We ran HISS on the (100) YAu2Ga2 surface [P4/nmm] (4.3 Å thick layer) (remark: doubtful: the cells may differ in a second way, such as a distortion that only some of them made, so their differences needn't come from the stated change) and found that its density of states within about 0.2 eV of the Fermi energy is 0.578 states/eV per atom. We ran r²SCAN+SOC on the (10-10) Bi2AsTe surface [R-3m] (6.5 Å thick layer) and found that its work function is 4.51 eV. We ran HSE06 on the (100) tetragonal Ba2CaReO6 surface (8.8 Å thick layer) and found that its density of states within about 0.2 eV of the Fermi energy is 0.337 states/eV per atom. When Zr2CrTiMn2 [Cmcm] is calculated with PET-OMat-S (machine-learned potential) (remark: doubtful: the cell and its end members may not have kept one structure), the mixing enthalpy with respect to P63/mmc Zr2CrMn3 and P63/mmc Zr2CrTi3 is -40.76 meV per atom. When Cl substituting for O in Y5Ge3O [P63/mcm] (1 in 4) is calculated with WC, the density of states within about 0.4 eV of the Fermi energy is 0.489 states/eV per atom. When the (11-20) Ir2CoPt surface [R3m] (8.1 Å thick layer) is calculated with GGA-PBEsol, the mean nearest-neighbour (NN) spacing is 2.523 angstrom, the film thickness (nucleus to nucleus) is 6.709 angstrom and the shortest nearest-neighbor distance is 2.415 angstrom. We ran HSE06 on an Ag atom occupying a Sn lattice site in SnSb2Te4 [R-3m] (1 of 4 replaced) and found that its calculated largest spacing between adjacent energy levels near the Fermi level is 0.655 eV and its calculated gap between the highest occupied and lowest unoccupied levels is 0.000 eV. We ran r²SCAN+SOC on an Ag atom occupying an Au lattice site (next to 5 Au and 6 Cu) in Au6Cu5 [Immm] (1 of 18 replaced) (remark: doubtful: it includes the strain energy of another functional's geometry) and found that its ΔE_sub is 0.29 eV. We ran optB86b-vdW on the (101) PdNi2Al3 surface [P4/mmm] (5.5 Å thick layer) (remark: doubtful: it includes the strain energy of another functional's geometry) and found that its γ_surf is 2.14 J/m2. When the (100) Nb8In surface [I4/mmm] (19.7 Å thick layer) is calculated with r²SCAN, the density of states within about 0.2 eV of the Fermi energy is 1.018 states/eV per atom. When the (100) Pt2Sn surface [I4/mmm] (5.9 Å thick layer) is calculated with r²SCAN, the work function is 4.93 eV. When Pb substituting for In in MgSc2In [Cmcm] (1 in 12) is calculated with GGA-PBEsol, the ΔE_sub is 0.03 eV. We ran LAK on Au substituting for Li in LiPd2 [Fd-3m] (1 in 8) and found that its density of states within about 0.4 eV of the Fermi energy is 0.469 states/eV per atom. When Cu2AlTeSe2 [Cm] is calculated with r²SCAN, the density of states within about 0.4 eV of the Fermi energy is 0.542 states/eV per atom. When Mo substituting for W in WPt3 [P63/mmc] (1 in 6) is calculated with MS1, the density of states within about 0.4 eV of the Fermi energy is 0.606 states/eV per atom. When a Sb substitutional in bcc gold (1 of 32 replaced) is calculated with BLYP (remark: doubtful: it includes the strain energy of another functional's geometry), the ΔE_sub is 0.82 eV. When Cs2SCl4Br2 [I4/mmm] is calculated with r²SCAN+D3(BJ)+SOC, the electron band mass is 0.54 m_e. When Au5Zn2Al2 [C2/m] is calculated with TM (remark: doubtful: it includes the strain energy of another functional's geometry), the heat of formation is -0.20 eV/atom. When Ca2HfPt7P3 [F222] is calculated with r²SCAN, the density of states within about 0.4 eV of the Fermi energy is 0.312 states/eV per atom. When Mg11ScB4N12 [Cmmm] (intermediate pair) is calculated with r²SCAN, the shortest Sc–Sc distance is 4.431 angstrom. We ran BEEF-vdW on the (100) Mg3MnO4 surface [I4/mmm] (8.5 Å thick layer) (remark: not the ground state; doubtful: it includes the strain energy of another functional's geometry) and found that its γ_surf is 0.77 J/m2. We ran HSE06 on a slab model of the (110) surface of LiCaCoH6 (approx. thickness 9 Å, F instead of the outermost H) and found that its electron affinity (EA) is 2.68 eV. We ran HSE06 on Mg2Ga5 [I4/mmm] and found that its density of states within about 0.4 eV of the Fermi energy is 0.204 states/eV per atom. When Sr4O3F2 [C2/m] is calculated with r²SCAN (remark: doubtful), the harmonic mean of the directional hole effective masses is 2.185 m_e. We ran r²SCAN on Ca2Pb4Te3Se3 [Pmmm] and found that its atomic volume is 31.6 Å³ per atom. We ran PET-MAD-S 1.6 (machine-learned potential) on a neutral Au vacancy in SrAuZn3 [I4mm] (25-atom cell, from the pure elements) and found that its E_form is 1.75 eV. When the (110) Ti5Ru surface [P4/mmm] (8.5 Å thick layer) is calculated with r²SCAN, the γ_surf is 1.93 J/m2. We ran MS-PBEl on Ca4IrPt [C2/c] and found that its density of states within about 0.4 eV of the Fermi energy is 0.432 states/eV per atom. We ran HSE06 on YCu3Al2 [P6/mmm] and found that its density of states within about 0.4 eV of the Fermi energy is 0.355 states/eV per atom. We ran WC on a neutral Ga-on-As antisite in Ga4NP2As [P-4m2] (32-site supercell) (remark: doubtful: the moment doesn't fit the electron count, so bands are partly filled on this k-mesh) and found that its total magnetization of the cell is 0.609 μB and its max. atomic spin moment ms is 0.056 μB. When a Pd atom occupying a vanadium lattice site in scheelite-type yttrium orthovanadate (1 of 8 replaced) is calculated with GGA-PBEsol, the ΔE_sub is 10.17 eV. We ran AM05 on an Ir atom occupying a Sr lattice site in cubic strontium titanate (1 of 8 replaced) (remark: doubtful: it includes the strain energy of another functional's geometry) and found that its ΔE_sub is 11.86 eV.